{"formula": "Ba8IrAg2", "sg": "C2/m", "xc": "r2SCAN+rVV10", "Ba 5d partial density of states at the Fermi level per eV per Ba atom": 0.68, "Ir 5d partial density of states at the Fermi level per eV per Ir atom": 0.11, "Ag 4d partial density of states at the Fermi level per eV per Ag atom": 0.019}